DFT results

crystal	system	functional	remark	greatest depth of the Ar (below the host's highest atom, negative above it) [Å]	closest approach of the projectile to any N atom [Å]	closest approach of the projectile to any Ti atom [Å]	greatest recoil energy of any of the slab's Ti atoms [eV]	greatest recoil energy of any of the slab's N atoms [eV]
(100) face of TiN with no adsorbed species	one impact of a neutral 15 eV Ar atom, incident along the normal, aimed at a point 0.1 Å from the highest Ti atom, on a line that passes 0.10 Å from Ti 0.2 Å below the top and 0.10 Å from N 2.2 Å below the top, slab at 0 K	r2SCAN molecular dynamics	one trajectory, not a mean	-1.29	2.45	1.66	7.30	1.36